First-principles data

Within DFT-PBEsol, cubic HfZn2O4 [Fd-3m] is found to have a modulus of rigidity (Hill average) of 47.44 GPa, an E_VRH of 130.3 GPa, a C11 of 208.1 GPa, a C12 of 154.3 GPa and a C44 of 69.36 GPa.

Within MACE-MPA-0 (machine-learned potential), monoclinic WTiGe2Si2 [C2] is found to have a modulus of rigidity (Hill average) of 116.3 GPa, an E_VRH of 285.6 GPa, a VRH Poisson's ratio of 0.228, a longitudinal sound velocity vl (polycrystalline) of 6.337 km/s, a polycrystalline transverse sound velocity of 3.763 km/s and a θD from elastic constants of 507.6 K.

Within PET-OMat-S (machine-learned potential), orthorhombic IrTi [Cmmm] is found to have a modulus of rigidity (Hill average) of 71.05 GPa, an E_VRH of 191.9 GPa, a VRH Poisson's ratio of 0.351, a longitudinal sound velocity vl (polycrystalline) of 4.835 km/s, a polycrystalline transverse sound velocity of 2.318 km/s and a θD from elastic constants of 314.1 K.

Within PET-OMat-S (machine-learned potential), rhombohedral AlCo2La [R-3m] is found to have a modulus of rigidity (Hill average) of 32.37 GPa, an E_VRH of 84.98 GPa, a C11 of 153.3 GPa, a C12 of 78.35 GPa, a C13 of 36.35 GPa and a C33 of 101.9 GPa.

Within MACE-MPA-0 (machine-learned potential), trigonal Al2GaScN4 [P3m1] is found to have a modulus of rigidity (Hill average) of 67.76 GPa, an E_VRH of 178.7 GPa, a C11 of 296.5 GPa, a C12 of 112.8 GPa, a C13 of 99.16 GPa and a C33 of 265.1 GPa.

tetragonal Ga6InAs7 [I-4m2] was studied in DFT-PBEsol, where its modulus of rigidity (Hill average) equals 39.76 GPa, its E_VRH equals 99.52 GPa, its C11 equals 126.9 GPa, its C12 equals 24.24 GPa and its C13 equals 48.50 GPa.

Within DFT-PBEsol, monoclinic Bi3Zn2Ca2Sr2As [Cm] is found to have a modulus of rigidity (Hill average) of 25.23 GPa, an E_VRH of 62.31 GPa, a max. Γ phonon freq. (computed cell) of 232.9 cm-1, a SrCaZnAs2–SrCaZnBi2 mixing energy (Cmc21 endmembers as reference) of 8.944 meV per atom, a VRH Poisson's ratio of 0.235 and a longitudinal sound velocity vl (polycrystalline) of 3.401 km/s.

orthorhombic Mg4SO3 [Amm2] was studied in DFT-HSE06, where its modulus of rigidity (Hill average) equals 22.29 GPa, its E_VRH equals 61.83 GPa, its max. Γ phonon freq. (computed cell) equals 602.3 cm-1, its MgS–MgO mixing energy (P42/mnm endmembers as reference) equals 125.5 meV per atom, its VRH Poisson's ratio equals 0.387 and its longitudinal sound velocity vl (polycrystalline) equals 6.936 km/s.

tetragonal W2LaSi2C [P4/mmm] was studied in PET-OMAD-S (machine-learned potential), where its modulus of rigidity (Hill average) equals 91.46 GPa, its E_VRH equals 232.8 GPa, its C11 equals 380.3 GPa, its C12 equals 85.31 GPa, its C13 equals 93.17 GPa and its C33 equals 254.5 GPa.

Within PET-OMat-S (machine-learned potential), LaRuC2 [Amm2] is found to have a modulus of rigidity (Hill average) of 35.43 GPa, an E_VRH of 97.73 GPa, a VRH Poisson's ratio of 0.379, a longitudinal sound velocity vl (polycrystalline) of 5.041 km/s, a polycrystalline transverse sound velocity of 2.223 km/s and a θD from elastic constants of 301.0 K.

monoclinic Ta2Ti2CrVC6 [C2] was studied in PET-OMat-S (machine-learned potential), where its modulus of rigidity (Hill average) equals 174.5 GPa, its E_VRH equals 429.7 GPa, its max. Γ phonon freq. (computed cell) equals 765.9 cm-1, its VRH Poisson's ratio equals 0.231, its longitudinal sound velocity vl (polycrystalline) equals 7.615 km/s and its polycrystalline transverse sound velocity equals 4.503 km/s.

Within SevenNet-l3i5 (machine-learned potential), tetragonal In2ScYN4 [I-4m2] is found to have a modulus of rigidity (Hill average) of 83.58 GPa, an E_VRH of 214.7 GPa, a C11 of 254.4 GPa, a C12 of 99.12 GPa, a C13 of 125.0 GPa and a C33 of 297.4 GPa.

monoclinic AcK2SbS4 [P2/m] was studied in PET-OMat-S (machine-learned potential), where its modulus of rigidity (Hill average) equals 21.03 GPa, its E_VRH equals 52.82 GPa, its VRH Poisson's ratio equals 0.256, its longitudinal sound velocity vl (polycrystalline) equals 4.025 km/s, its polycrystalline transverse sound velocity equals 2.306 km/s and its θD from elastic constants equals 247.9 K.

Within MACE-MPA-0 (machine-learned potential), monoclinic Sn2ZrCaO7 [C2] is found to have a modulus of rigidity (Hill average) of 32.01 GPa, an E_VRH of 86.27 GPa, a VRH Poisson's ratio of 0.348, a longitudinal sound velocity vl (polycrystalline) of 5.460 km/s, a polycrystalline transverse sound velocity of 2.639 km/s and a θD from elastic constants of 352.0 K.

orthorhombic Pb2MgS2Se [Immm] was studied in SevenNet-l3i5 (machine-learned potential), where its modulus of rigidity (Hill average) equals 19.25 GPa, its E_VRH equals 51.91 GPa, its VRH Poisson's ratio equals 0.348, its longitudinal sound velocity vl (polycrystalline) equals 3.576 km/s, its polycrystalline transverse sound velocity equals 1.726 km/s and its θD from elastic constants equals 197.8 K.

Within PET-MAD-S 1.6 (machine-learned potential), hexagonal CuLaMg2P3 [P6_3/mmc] is found to have a modulus of rigidity (Hill average) of 27.08 GPa, an E_VRH of 71.30 GPa, a C11 of 112.9 GPa, a C12 of 45.53 GPa, a C13 of 35.01 GPa and a C33 of 125.9 GPa.